bare Al(111) substrate, ordered monolayer of the thiol C11H24S (R-SH → RS* + ½ H2, R = undecyl), packing density 3.63 molecules/nm², 1 per supercell; r2SCAN+rVV10 on rev-vdW-DF2 geometries (remark: not checked against measurements; a thicker slab binds a little more weakly); reaction energy per molecule relative to the uncoated surface and gas-phase molecules (negative = favorable) -2.07 eV
bare TiN(100) surface, ordered monolayer of the carboxylic acid C19H38O2 (R-COOH → RCOO* + ½ H2, R = octadecyl), packing density 4.48 molecules/nm², 2 per supercell; r2SCAN+rVV10 on rev-vdW-DF2 geometries (remark: not checked against measurements); reaction energy per molecule relative to the uncoated surface and gas-phase molecules (negative = favorable) -4.02 eV; substrate workfunction (WF) before SAM deposition 2.78 eV
unpassivated (110) face of rutile-structured TiO2, ordered monolayer of the phosphonic acid C12H24F3O3P (R-PO(OH)2 → RPO3H* + H*, R = 12,12,12-trifluorododecyl, H* on a surface anion), packing density 2.61 molecules/nm², 1 per supercell; rev-vdW-DF2 (remark: not checked against measurements; sensitive to the slab's thickness); reaction energy per molecule relative to the uncoated surface and gas-phase molecules (negative = favorable) -3.55 eV; energy change per unit area on reaction of the gas with the uncoated surface (negative if energy is released) -9.3 eV/nm²
hydroxylated rutile SnO2(110), with 4.7 terminal OH and 4.7 bridging OH per nm², ordered monolayer of the silanetriol C10H7F17O3Si (O-H* + R-Si(OH)3 → O-Si(OH)2R* + H2O, R = 1H,1H,2H,2H-perfluorodecyl), packing density 2.33 molecules/nm², 1 per supercell; rev-vdW-DF2 (remark: not checked against measurements; sensitive to the slab's thickness; the silanes aren't cross-linked); reaction energy per molecule relative to the uncoated surface and gas-phase molecules (negative = favorable) -1.12 eV; energy change per unit area on reaction of the gas with the uncoated surface (negative if energy is released) -2.6 eV/nm²
bare Au(111), ordered monolayer of the alkyne C14H26 (R-C≡CH → RCC* + ½ H2, R = dodecyl), 3.92 molecules per nm², 2 per cell; r2SCAN+rVV10 on rev-vdW-DF2 geometries (remark: not checked against measurements; without the herringbone reconstruction); reaction energy per molecule relative to the uncoated surface and gas-phase molecules (negative = favorable) -0.85 eV; substrate workfunction (WF) before SAM deposition 5.30 eV
adsorbate-free wurtzite-structure ZnO(10-10), ordered monolayer of the amine C6H7N (R-NH2 → RNH2*, R = phenyl), packing density 2.39 molecules/nm², 2 per supercell; rev-vdW-DF2 (remark: not checked against measurements); reaction energy per molecule relative to the uncoated surface and gas-phase molecules (negative = favorable) -1.68 eV; energy change per unit area on reaction of the gas with the uncoated surface (negative if energy is released) -4.0 eV/nm²
bare MgO(100) surface, ordered monolayer of the phosphonic acid C4H11O3P (R-PO(OH)2 → RPO3H* + H*, R = butyl, H* on a surface anion), packing density 3.79 molecules/nm², 1 per supercell; r2SCAN+rVV10 on rev-vdW-DF2 geometries (remark: not checked against measurements); reaction energy per molecule relative to the uncoated surface and gas-phase molecules (negative = favorable) -2.73 eV
bare Rh(111), ordered monolayer of the phosphonic acid C6H2F5O3P (R-PO(OH)2 → RPO3H* + ½ H2, R = pentafluorophenyl), 4.02 molecules per nm², 2 per cell; r2SCAN+rVV10 on rev-vdW-DF2 geometries (remark: not checked against measurements); reaction energy per molecule relative to the uncoated surface and gas-phase molecules (negative = favorable) -2.34 eV; substrate workfunction (WF) before SAM deposition 5.25 eV
bare Ir(111) substrate, ordered monolayer of the carboxylic acid C12H24O3 (R-COOH → RCOO* + ½ H2, R = 11-hydroxyundecyl), packing density 5.24 molecules/nm², 1 per supercell; rev-vdW-DF2 (remark: not checked against measurements; a thicker slab probably binds a little more strongly); reaction energy per molecule relative to the uncoated surface and gas-phase molecules (negative = favorable) -1.61 eV; energy change per unit area on reaction of the gas with the uncoated surface (negative if energy is released) -8.5 eV/nm²
bare RuAl(110) surface, ordered monolayer of the phosphonic acid C6H7O3P (R-PO(OH)2 → RPO3* + H2, R = phenyl), packing density 3.19 molecules/nm², 2 per supercell; rev-vdW-DF2 (remark: not checked against measurements; r2SCAN+rVV10's magnetism here may be an artefact; the molecules pull a cation off the surface, and may etch it); reaction energy per molecule relative to the uncoated surface and gas-phase molecules (negative = favorable) -2.83 eV; energy change per unit area on reaction of the gas with the uncoated surface (negative if energy is released) -9.0 eV/nm²
bare Co(0001) substrate, ordered monolayer of the alcohol C12H26O (R-OH → RO* + ½ H2, R = dodecyl), packing density 3.81 molecules/nm², 1 per supercell; BEEF-vdW on rev-vdW-DF2 geometries (remark: not checked against measurements); reaction energy per molecule relative to the uncoated surface and gas-phase molecules (negative = favorable) -1.29 eV; substrate workfunction (WF) before SAM deposition 5.14 eV
bare Ag(111) substrate, ordered monolayer of the phosphonic acid C6H6F9O3P (R-PO(OH)2 → RPO3H* + ½ H2, R = 1H,1H,2H,2H-perfluorohexyl), packing density 3.47 molecules/nm², 1 per supercell; r2SCAN+rVV10 on rev-vdW-DF2 geometries (remark: not checked against measurements); reaction energy per molecule relative to the uncoated surface and gas-phase molecules (negative = favorable) -1.85 eV; substrate workfunction (WF) before SAM deposition 4.57 eV
bare α-Al2O3(1-102) slab, ordered monolayer of the phosphonic acid C10H6F17O3P (R-PO(OH)2 → RPO3H* + H*, R = 1H,1H,2H,2H-perfluorodecyl, H* on a surface anion), packing density 3.08 molecules/nm², 3 per supercell; optB88-vdW on rev-vdW-DF2 geometries (remark: not checked against measurements; protons moved, so the layer isn't quite the equation's product); reaction energy per molecule relative to the uncoated surface and gas-phase molecules (negative = favorable) -5.23 eV
bare Ta(110) substrate, ordered monolayer of the phosphonic acid C4H11O3P (R-PO(OH)2 → RPO3* + H2, R = butyl), packing density 5.21 molecules/nm², 2 per supercell; rev-vdW-DF2 (remark: not checked against measurements); reaction energy per molecule relative to the uncoated surface and gas-phase molecules (negative = favorable) -3.76 eV; energy change per unit area on reaction of the gas with the uncoated surface (negative if energy is released) -19.6 eV/nm²; substrate workfunction (WF) before SAM deposition 5.02 eV
hexagonal La2O3, clean (0001) surface, ordered monolayer of the carboxylic acid C11H5F17O2 (R-COOH → RCOO* + H*, R = 1H,1H,2H,2H-perfluorodecyl, H* on a surface anion), packing density 3.74 molecules/nm², 2 per supercell; r2SCAN+rVV10 on rev-vdW-DF2 geometries (remark: not checked against measurements; includes a rearrangement of the surface); reaction energy per molecule relative to the uncoated surface and gas-phase molecules (negative = favorable) -2.97 eV
bare Ni(111) substrate, ordered monolayer of the carboxylic acid C12H24O3 (R-COOH → RCOO* + ½ H2, R = 11-hydroxyundecyl), packing density 4.81 molecules/nm², 1 per supercell; BEEF-vdW on rev-vdW-DF2 geometries (remark: not checked against measurements); reaction energy per molecule relative to the uncoated surface and gas-phase molecules (negative = favorable) -1.32 eV; substrate workfunction (WF) before SAM deposition 5.28 eV